formula; space group; system; method; remark; result
atomistic model 2 of the all-amorphous SiO2-on-InGaZnO4 stack; -; mean line of the regular In atoms inside the amorphous InGaZnO4 in a stack; r2SCAN ΔSCF on HSE06 geometries; one small model of the interface; In 3d core-level shift vs. InCl3 gas (solid BE from the a-InGaZnO4 VBM, gas BE from the vacuum level) -10.19 eV
RuAl; Pm-3m; free-standing 0.78 nm thick (111) film, 9 atomic layers, both faces Al-terminated, 300 K, current along [1-21]; PBEsol on rescaled r2SCAN geometries; not checked against measurements; "Sharvin conductance per unit width 5.34 G₀/nm; ballistic conductance normalised to cross-sectional area 0.535 ×10¹⁵ S/m²; (G_bal/A)/(G_bal/A)_bulk 0.389; σ/σ_bulk in the constant relaxation time approximation with τ = τ_bulk 0.194"
amorphous In-Ga-Zn oxide (In:Ga:Zn = 4:2:3); -; "O atom (bonded to 3 In and 1 Zn; 2.24 Å from the defect) at interstitial H (charge +1; as a hydroxyl; nearest metals Zn at 2.3 Å, Zn at 2.4 Å, Zn at 2.4 Å, In at 2.5 Å and Ga at 3.0 Å)"; HSE06 on r2SCAN geometries; "such values missed their lab check; a learned potential made the glass"; C_Q (e²qQ/h) of ¹⁷O 2.04 MHz
a-InGaZnO4 (low density, 5.24 g/cc); -; "Ga atom (neighbours O at 1.81, 1.82, 1.88 and 1.90 Å; nearest metal Zn at 3.01 Å; 2.41 Å from the defect) at interstitial H (charge +1; as a hydroxyl; nearest metals Ga at 2.4 Å, Zn at 2.7 Å, Zn at 2.9 Å, Zn at 2.9 Å and Ga at 3.1 Å)"; LAK on r2SCAN geometries; "such values missed their lab check; a learned potential made the glass"; "⁷¹Ga NMR quadrupolar coupling parameter C_Q -10.9 MHz; EFG asymmetry parameter η 0.45"
a single Ru adatom on two layers of pseudomorphic Ir on Rh(111); -; -; transition-state theory on PBEsol; "not checked against measurements; functionals disagree on its spin; the added element's arrangement is assumed"; "k_hop per path along the easiest direction (T = 25 °C) 3e+07 s⁻¹; k_hop per path along the easiest direction (T = 100 °C) 2.9e+08 s⁻¹; k_hop per path along the easiest direction (T = 250 °C) 4e+09 s⁻¹; k_hop per path along the easiest direction (T = 400 °C) 1.7e+10 s⁻¹"
model SiOCH: methylated a-SiO2, 2.8 Si-CH3 nm⁻², 1.4 OH nm⁻²; -; reaction imidazole → N2C3H3* + H* (by N-H scission, opening one of the surface's Si-O bonds), A = 1.45 nm², P = 10 Pa; transition-state theory on ωB97M-V//r2SCAN+rVV10; "r2SCAN+rVV10 missed its lab check on sticking probabilities; a lower path may exist; one patch of a glass that a learned potential made; the product can fall back, so it assumes a further step that takes 1 s; the slab may have a lower form; with estimated vibrations"; "log10(r_net / s⁻¹) per site at 150 °C, competing reactions neglected -23.4; log10(r_net / s⁻¹) per site at 250 °C, competing reactions neglected -21.5; log10(r_net / s⁻¹) per site at 350 °C, competing reactions neglected -20.2; log10(r_net / s⁻¹) per site at 450 °C, competing reactions neglected -19.3"
cubic BAs; F-43m; arsenic vacancies, charge state +1, free-carrier scattering neglected, defect concentration 1 × 10²⁰ cm⁻³, T = 300 K, RTA; PBEsol (partly with r2SCAN force constants) + T-matrix and Boltzmann transport; "the same calculation in r2SCAN missed its lab check on dopants that give free carriers; from a small supercell, whose images affect the defect strongly; a lower structure may have been missed; this charge state may not be the stable one"; "frequency below which phonons carry 50% of the heat 1.6 THz; phonon mean free path ℓ at which the normalised accumulated κ is 50% 810 nm"
gaseous AlH2(SMe); -; name: dihydrido(methanethiolato)aluminium; ωB97X-D3(BJ); -; "zero-point energy 1.448 eV; min. harmonic vib. freq. 82 cm^-1; highest harmonic frequency 3174 cm^-1"
clean C54-TiSi2(001); -; "HfCl4 adsorbed on a full inhibitor layer of ethanol (bound by EtOH → C2H5O* + H*; 5.1 per nm²), less one molecule per cell,, 1.57 nm² supercell"; r2SCAN+rVV10; "not checked against measurements; the slab has a lower form"; molecular ΔE_ads (negative for binding) -0.57 eV
gaseous RhCp(thf)⁻; -; quartet, in loosely held pieces, anion of: (cyclopentadienyl)(tetrahydrofuran)rhodium; ωB97X-D3(BJ); a ground state's spin is unsure; zero-point energy 5.469 eV
gas-phase dissociation Ti(NHMe)(OMe)3⁻ → Ti(OMe)3 + NHMe⁻; -; -; ωB97M-V//ωB97X-D3(BJ); not checked against measurements; E_diss at 0 K 3.11 eV
gaseous Cu(P(CH3)3)(SiH3); -; -; ωB97X-D3(BJ); -; μ_tot 9.17 D
amorphous indium gallium zinc oxide with an atomic ratio of In:Ga:Zn = 10:1:1; -; "O atom (bonded to 4 In; 3.37 Å from the defect) at interstitial H (charge -1; as a hydroxyl; nearest metals In at 2.5 Å, In at 2.8 Å, In at 2.8 Å, Ga at 2.8 Å and Zn at 2.9 Å)"; HSE06 on r2SCAN geometries; "such values missed their lab check; a learned potential made the glass; it may ionize in a larger cell; metals trap two of the electrons, and in HSE06 such forms are almost never as stable as charge +1; includes a lasting rearrangement of the glass"; C_Q (e²qQ/h) of ¹⁷O 3.16 MHz
gas-phase reaction Al(CH3CH(CH2)CH3)2(N(CH3)2) → Al(CH3CH(CH2)CH3)2 + N(CH3)2; -; -; a collision-limit estimate on r2SCAN-D4//PBE0-D3(BJ) with Lindemann falloff; not checked against measurements; decadic logarithm of the maximum rate coefficient in s⁻¹ at 300 °C in 100 Pa of N2 -13.6
amorphous silicon oxycarbide with 9% C and no H (modelled as Si42C10O64); -; one He atom; rev-vdW-DF2 on r2SCAN+rVV10 geometries; "not checked against measurements; the glass is a bond-switching model; in some cells the top is approximate, as no saddle converged"; "median percolation barrier for permeation through 5 glass cells, each measured from the free gas 0.15 eV; median migration energy Em of 5 model cells (deepest site to the peak of the lowest-barrier path across the glass) 0.21 eV"
α-BeO; -; oxygen vacancy defect, defect charge of 0; DFT (r2SCAN); leaves out electrons in basins with no nucleus; "average partial charge from Bader analysis of 4 beryllium atoms 1.6 Å away from the defect center 1.63 e; average partial charge from Bader analysis of 12 oxygen atoms 2.7 Å away from the defect center -1.74 e; Bader charge on a single Be atom at 2.7 Å from the defect centre 1.72 e"
adsorbed SiH2Cl2 on Si-terminated Mo3Si(110); -; -; optB88-vdW//rev-vdW-DF2; "the same calculation in rev-vdW-DF2 missed its lab check; some starts fell apart, so it may be short-lived"; "adsorbate binding energy (negative = attractive) -1.44 eV; formation energy E_f with respect to gaseous HCl, SiH4 and H2 -3.08 eV"
Al3Hf; I4/mmm; oxygen replacing aluminum, D0_22-ordered, aluminum site at Wyckoff 2b; DFT (r2SCAN); not checked against measurements; "E_f − E_f,min for O sites, Al-rich limit bounded by zero native defect formation energy 1.88 eV; E_f − E_f,min for O sites, Hf-rich limit bounded by zero native defect formation energy 0.37 eV; relative formation energy of O (most stable site = 0) at chemical potentials midway between the two limits 0.77 eV"
monoclinic (P21/c) ZrO2 with Ga on 12.5% of the cation sites and compensating vacancies on 3.12% of the O sites; -; clamped to the polar phase's (111) plane at -2% biaxial strain, in its own lowest orientation, one quasi-random Zr28Ga4O62 cell; r2SCAN+rVV10; the monoclinic phase is strongly distorted; "mean Ga charge state from Bader partitioning, positive for electron loss 2.00 e; mean Zr charge state from Bader partitioning, positive for electron loss 2.68 e; mean O charge state from Bader partitioning, positive for electron loss -1.34 e"
bare α-Al2O3(0001); -; "surface O atom (bonded to 5 Al; 2.2 Å below the adsorbate-free surface's top heavy atom; one of 2 alike) beside reacted GaMe3 (split into CH3Ga (on O) and 2 × CH3 (on Al)), coverage 0.73 per nm²"; HSE06 ΔSCF on r2SCAN+rVV10 geometries; "its lab check passed, but had no case like this; other products may be lower"; "binding energy Eb of the oxygen 1s level with respect to the vacuum level of the surface without adsorbates (calibrated to one measured line) 535.64 eV; O 1s CLS relative to the substrate component 0.40 eV"
the gas-phase ion-pair formation e⁻ + Ir(Me-amd)2 → Ir(Me-amd)⁺ + Me-amd⁻ + e⁻; -; Me-amd: N,N'-dimethylacetamidinato; ωB97M-V//ωB97X-D3(BJ); not checked against measurements; thermochemical threshold Eth(0 K) 9.33 eV
Pd4S; P-421c; r2SCAN structure; LAK + Boltzmann transport with a constant relaxation time; "the same calculation in r2SCAN missed its lab check on Hall coefficients for a constant mean free path; the mean Hall coefficient's sign depends on the scattering that is assumed"; "295 K ordinary Hall coeff. (low field, B along a, − for electrons, + for holes) 2.32 ×10⁻¹⁰ m³/C; initial slope dρ_H/dB of the ordinary Hall resistivity at 295 K for B ∥ c (negative if electron-like) -5.04 ×10⁻¹⁰ m³/C; directionally averaged low-field Hall coefficient R0 at T = 295 K -0.130 ×10⁻¹⁰ m³/C"
wurtzite AlN with 12.5% Mg and 12.5% Zr on the cation sublattice; -; zero stress, one Al36Mg6Zr6N48 SQS supercell, best unconstrained minimum-energy path found for switching 48 f.u.; r2SCAN+rVV10; not checked against measurements; ferroelectric switching barrier 65.8 meV per formula unit
cyclo[CH2CH2CH2CH2CH2](ads) on Al3Ti(110), Al-terminated; -; -; r2SCAN+rVV10//rev-vdW-DF2; the same calculation in rev-vdW-DF2 missed its lab check; "adsorbate binding energy (negative = attractive) -0.37 eV; formation energy relative to CH4(g) and H2(g) 3.56 eV"